First-principles data

DFT-PBEsol predicts that a (010) slab of orthorhombic Nb2AsP (Imm2, orthorhombic) (slab thickness = 5.1 Å) has a workfunction of 4.46 eV.
DFT-PBE gives N substituting for C in Si5C (P3m1) (1 in 4) a cell length c of 8.900 Å, a mean dopant–neighbour distance over the 4 closest atoms of 2.176 Å and a volume change per atom of 1.958 %.